Computed values

zinc-blende GaAs, vacancy–Zn defect pair (VAs–ZnGa), charge -1, spin 1/2, about Cs symmetry, nucleus: As with 4 Ga at 2.44 to 2.49 Å, 2.49 Å from the atom with the most spin, mean of 2 alike by r2SCAN on HSE06 geometries (remark: this charge is never the stable one; the isotropic part lacks core polarization; in a test radical the isotropic part was over 25% off the all-electron value) => ⁷⁵As isotropic hyperfine coupling constant a$_{iso}$ 129 MHz, ⁷⁵As anisotropic hyperfine constant b (A∥ = a + 2b) 17.3 MHz